Calculated properties

[r2SCAN meta-GGA] YIn3O6 (Pc): energy of mixing from In2O3 and Y2O3 in the Pbcn structure = 7.743 meV/atom
[PBE0] Y3InO6 (Pc) (remark: doubtful: it includes the strain energy of another functional's geometry): energy of mixing from In2O3 and Y2O3 in the Pbcn structure = 8.127 meV/atom